Relaxed structures from a DFT study of NH3 adsorbed on Al/Co-terminated CoAl(110) precovered with 6.6 Al(CH3) per nm²

They can include metastable forms and reference structures, such as a clean host or a free molecule. Learned potentials proposed many of the starting structures, and made any amorphous part.

A slab (Al38C6Co32H21N), relaxed in rev-vdW-DF2 with the first 32 atoms held:
98
Lattice="9.8332 0 0 -3.2777 9.2708 0 0 0 25" pbc="T T F"
Al 0 0 6
Co 2.458 0 6
Al 4.917 0 6
Co 7.375 0 6
Co -0.819 2.318 6
Al 1.639 2.318 6
Co 4.097 2.318 6
Al 6.555 2.318 6
Al -1.639 4.635 6
Co 0.819 4.635 6
Al 3.278 4.635 6
Co 5.736 4.635 6
Co -2.458 6.953 6
Al 0 6.953 6
Co 2.458 6.953 6
Al 4.917 6.953 6
Co 0.819 1.159 8.007
Al 3.278 1.159 8.007
Co 5.736 1.159 8.007
Al 8.194 1.159 8.007
Al 0 3.477 8.007
Co 2.458 3.477 8.007
Al 4.917 3.477 8.007
Co 7.375 3.477 8.007
Co -0.819 5.794 8.007
Al 1.639 5.794 8.007
Co 4.097 5.794 8.007
Al 6.555 5.794 8.007
Al -1.639 8.112 8.007
Co 0.819 8.112 8.007
Al 3.278 8.112 8.007
Co 5.736 8.112 8.007
Co 2.456 0.019 10
Al 4.922 0.01 10.001
Al 1.628 2.325 10.018
Co 4.081 2.321 10.019
Al 6.55 2.307 10
Co 9.015 2.299 9.999
Al -1.637 4.648 10.023
Co 0.824 4.643 10.027
Al 3.269 4.643 10.021
Co 5.724 4.642 10.003
Al -0.004 6.942 10.024
Co 2.47 6.947 10.005
Al 4.925 6.946 10.023
Co 7.368 6.95 10.028
Al -3.266 9.264 10.02
Co 4.114 9.266 10.021
Al 8.211 1.142 12.028
Al 3.26 1.177 12.027
Co 7.345 3.429 11.962
Al -0.086 3.493 11.971
Al 4.925 3.464 11.968
Al -1.554 8.103 11.978
Al 3.27 8.122 11.972
Co 0.849 8.157 11.963
Co 0.819 1.164 12.093
Co 5.736 1.158 12.107
Co 2.419 3.506 12.104
Al 6.568 5.726 12.056
Co -0.82 5.796 12.121
Co 4.096 5.794 12.099
Al 1.623 5.856 12.061
Co 5.783 8.081 12.114
Al 6.654 2.425 13.92
Al 1.535 9.168 13.92
Al 1.421 2.468 13.959
Al 3.421 4.527 13.966
Al 4.775 7.057 13.969
Al -3.074 9.15 13.966
N -0.859 5.844 14.186
H -0.062 6.391 14.532
H -0.819 4.901 14.588
H -1.706 6.29 14.555
C 0.854 2.885 15.822
C 6.92 2.457 15.882
C 3.83 4.187 15.883
C 4.355 7.385 15.886
C -2.562 8.843 15.867
C 1.241 9.128 15.879
H -0.174 2.539 16.003
H 0.885 3.971 16.014
H 3.77 3.113 16.114
H 4.841 4.532 16.145
H 3.345 7.033 16.142
H -2.588 7.774 16.137
H 4.407 8.459 16.122
H -1.544 9.21 16.059
H 3.876 0.704 16.179
H 7.595 1.637 16.185
H 7.379 3.401 16.22
H 0.733 8.205 16.203
H 5.982 2.324 16.439
H 2.175 9.214 16.451
H 0.044 0.089 16.569
H 1.495 2.413 16.581
H 3.124 4.703 16.552
H 5.059 6.871 16.558

A slab (Al38C6Co32H21N), relaxed in rev-vdW-DF2 with the first 32 atoms held:
98
Lattice="9.8332 0 0 -3.2777 9.2708 0 0 0 25" pbc="T T F"
Al 0 0 6
Co 2.458 0 6
Al 4.917 0 6
Co 7.375 0 6
Co -0.819 2.318 6
Al 1.639 2.318 6
Co 4.097 2.318 6
Al 6.555 2.318 6
Al -1.639 4.635 6
Co 0.819 4.635 6
Al 3.278 4.635 6
Co 5.736 4.635 6
Co -2.458 6.953 6
Al 0 6.953 6
Co 2.458 6.953 6
Al 4.917 6.953 6
Co 0.819 1.159 8.007
Al 3.278 1.159 8.007
Co 5.736 1.159 8.007
Al 8.194 1.159 8.007
Al 0 3.477 8.007
Co 2.458 3.477 8.007
Al 4.917 3.477 8.007
Co 7.375 3.477 8.007
Co -0.819 5.794 8.007
Al 1.639 5.794 8.007
Co 4.097 5.794 8.007
Al 6.555 5.794 8.007
Al -1.639 8.112 8.007
Co 0.819 8.112 8.007
Al 3.278 8.112 8.007
Co 5.736 8.112 8.007
Al 4.923 0.001 10.005
Co 7.379 0.007 10.032
Al 1.632 2.316 10.005
Co 4.112 2.323 10.01
Al 6.547 2.323 10.036
Co 9.009 2.311 10.032
Co 0.825 4.643 10.005
Al 3.262 4.646 9.997
Co 5.736 4.62 10.01
Al 8.195 4.629 10.005
Al 0.015 6.942 9.994
Co 2.453 6.945 10.005
Co -2.458 6.969 10.01
Al 4.916 6.96 10.005
Al -3.27 9.265 10.036
Co -0.834 9.265 10.01
Co -0.796 5.779 11.949
Co 4.077 5.811 11.95
Co 0.842 8.095 11.948
Al 3.278 1.158 11.958
Al 8.194 1.159 12.011
Al 0.016 3.497 12.015
Co 2.435 3.489 11.951
Al 6.557 5.794 11.958
Al 3.264 8.09 12.015
Co 0.828 1.145 12.121
Co 5.726 1.171 12.121
Al 4.84 3.531 12.105
Co 7.36 3.48 12.122
Al -1.564 8.059 12.107
Co 5.752 8.107 12.121
Al 1.64 5.795 12.586
Al 1.821 2.426 13.887
Al -1.589 4.838 13.883
Al 4.874 6.743 13.887
Al 1.462 9.154 13.882
Al 9.797 0.024 13.995
Al 6.58 2.299 13.996
N 1.693 5.759 14.71
H 2.467 5.17 15.036
H 0.828 5.39 15.121
H 1.819 6.691 15.122
C 2.148 2.654 15.835
C -1.426 5.197 15.834
C 4.769 6.358 15.835
C 1.177 8.878 15.833
C 9.673 0.112 15.972
C 6.663 2.236 15.976
H 3.083 3.215 16.009
H 4.539 5.293 16.007
H -1.118 6.241 16.016
H 0.303 8.229 16.01
H 4.257 0.569 16.331
H -0.09 1.145 16.342
H 2.249 1.685 16.347
H 1.334 3.195 16.346
H 7.437 5.049 16.333
H 5.721 6.574 16.343
H 3.997 6.955 16.349
H 5.452 8.959 16.344
H 6.582 1.209 16.359
H 7.6 2.661 16.363
H 5.833 2.816 16.415
H -0.714 4.535 16.358
H 2.042 8.438 16.36
H -2.615 8.811 16.437

A slab (Al38C6Co32H21N), relaxed in rev-vdW-DF2 with the first 32 atoms held:
98
Lattice="9.8332 0 0 -3.2777 9.2708 0 0 0 25" pbc="T T F"
Al 0 0 6
Co 2.458 0 6
Al 4.917 0 6
Co 7.375 0 6
Co -0.819 2.318 6
Al 1.639 2.318 6
Co 4.097 2.318 6
Al 6.555 2.318 6
Al -1.639 4.635 6
Co 0.819 4.635 6
Al 3.278 4.635 6
Co 5.736 4.635 6
Co -2.458 6.953 6
Al 0 6.953 6
Co 2.458 6.953 6
Al 4.917 6.953 6
Co 0.819 1.159 8.007
Al 3.278 1.159 8.007
Co 5.736 1.159 8.007
Al 8.194 1.159 8.007
Al 0 3.477 8.007
Co 2.458 3.477 8.007
Al 4.917 3.477 8.007
Co 7.375 3.477 8.007
Co -0.819 5.794 8.007
Al 1.639 5.794 8.007
Co 4.097 5.794 8.007
Al 6.555 5.794 8.007
Al -1.639 8.112 8.007
Co 0.819 8.112 8.007
Al 3.278 8.112 8.007
Co 5.736 8.112 8.007
Co 2.447 0 10.012
Al 9.832 0 10.036
Co -0.819 2.318 10.028
Al 1.64 2.3 10.008
Co 4.097 2.318 9.996
Al 6.555 2.336 10.008
Al -1.638 4.636 10.038
Co 0.81 4.639 10.015
Al 3.276 4.637 9.994
Co 5.747 4.635 10.013
Al 0.001 6.935 10.009
Co -2.459 6.953 10.031
Co 2.458 6.952 10.001
Al 4.916 6.971 10.009
Al 1.64 9.269 9.994
Co 4.107 9.268 10.014
Co 5.75 1.204 11.943
Co 2.444 3.433 11.944
Co 4.113 5.838 11.942
Co 0.802 8.067 11.942
Al 8.178 1.161 12.01
Al 0.015 3.476 12.015
Al 6.556 5.787 12.022
Al -1.64 8.12 12.018
Al 3.355 1.107 12.065
Co 0.836 1.162 12.132
Al 4.84 3.527 12.067
Co 7.358 3.474 12.136
Al 1.712 5.749 12.094
Co -0.798 5.8 12.135
Co 5.715 8.108 12.134
Al 3.202 8.159 12.086
Al 6.364 2.156 13.928
Al 1.832 2.471 13.925
Al 4.782 6.752 13.922
Al 0.122 7.174 13.933
Al 9.771 0.045 13.998
Al -1.584 4.605 14.004
C 6.02 1.96 15.86
C 2.158 2.647 15.86
C 4.619 6.395 15.857
C 0.159 7.587 15.855
C 9.556 0.198 15.96
H 5.168 1.279 16.007
H 3.052 3.272 16.016
C -1.438 4.498 15.973
H 4.325 5.341 15.994
H 0.531 8.615 15.996
H -0.236 1.249 16.285
H 2.325 1.675 16.348
H 5.775 2.924 16.335
H 8.329 3.457 16.323
H -0.497 4.928 16.349
H 3.825 7.027 16.291
H -0.844 7.52 16.308
H 5.323 9.042 16.298
H 6.885 1.538 16.395
H 1.312 3.144 16.36
H 7.567 5.052 16.449
H 5.545 6.579 16.422
H 0.812 6.901 16.421
H -2.748 8.934 16.489
H 2.858 5.524 17.945
N 1.884 5.347 18.205
H 1.825 4.353 18.439
H 1.712 5.865 19.069

A slab (Al38C6Co32H18), relaxed in rev-vdW-DF2 with the first 32 atoms held:
94
Lattice="9.8332 0 0 -3.2777 9.2708 0 0 0 25" pbc="T T F"
Al 0 0 6
Co 2.458 0 6
Al 4.917 0 6
Co 7.375 0 6
Co -0.819 2.318 6
Al 1.639 2.318 6
Co 4.097 2.318 6
Al 6.555 2.318 6
Al -1.639 4.635 6
Co 0.819 4.635 6
Al 3.278 4.635 6
Co 5.736 4.635 6
Co -2.458 6.953 6
Al 0 6.953 6
Co 2.458 6.953 6
Al 4.917 6.953 6
Co 0.819 1.159 8.007
Al 3.278 1.159 8.007
Co 5.736 1.159 8.007
Al 8.194 1.159 8.007
Al 0 3.477 8.007
Co 2.458 3.477 8.007
Al 4.917 3.477 8.007
Co 7.375 3.477 8.007
Co -0.819 5.794 8.007
Al 1.639 5.794 8.007
Co 4.097 5.794 8.007
Al 6.555 5.794 8.007
Al -1.639 8.112 8.007
Co 0.819 8.112 8.007
Al 3.278 8.112 8.007
Co 5.736 8.112 8.007
Al 4.923 0.008 10.007
Co 7.38 0.008 10.031
Al 1.632 2.31 10.007
Co 4.111 2.32 10.014
Al 6.547 2.324 10.047
Co 9.008 2.31 10.031
Co 0.82 4.637 9.997
Al 3.268 4.642 9.991
Co 5.737 4.621 10.012
Al 8.189 4.627 10.005
Al 0.009 6.947 9.991
Co -2.46 6.968 10.012
Co 2.457 6.952 9.997
Al 4.921 6.963 10.005
Al -3.27 9.265 10.047
Co -0.834 9.268 10.014
Co 2.439 3.475 11.943
Co -0.815 5.778 11.94
Co 4.092 5.812 11.94
Co 0.838 8.114 11.944
Al 3.277 1.159 11.986
Al 8.193 1.16 12.021
Al 0.008 3.492 12.013
Al 6.555 5.795 11.978
Al 3.268 8.097 12.012
Co 0.83 1.155 12.139
Co 5.724 1.163 12.139
Al 4.846 3.527 12.107
Co 7.367 3.488 12.138
Al -1.57 8.063 12.109
Co 5.743 8.101 12.138
Al 1.639 5.795 12.183
Al 1.811 2.51 13.918
Al -1.528 4.877 13.916
Al 4.803 6.714 13.916
Al 1.466 9.079 13.918
Al 9.805 0.017 14.012
Al 6.575 2.307 14.012
C -1.414 5.286 15.841
C 4.676 6.305 15.84
C 2.088 2.774 15.852
C 1.194 8.817 15.853
C 9.692 0.086 15.985
C 6.659 2.259 15.986
H 2.932 3.464 16.007
H 4.491 5.225 15.957
H -1.185 6.357 15.96
H 0.376 8.097 16.011
H 1.202 3.228 16.326
H -0.599 4.723 16.326
H 3.825 6.83 16.305
H 2.094 8.402 16.335
H 4.22 0.479 16.379
H -0.055 1.114 16.366
H 6.57 1.236 16.378
H 2.301 1.837 16.388
H 7.598 2.686 16.367
H 5.831 2.85 16.416
H 7.492 5.068 16.39
H 5.58 6.565 16.409
H -2.601 8.768 16.435
H 5.466 8.939 16.354
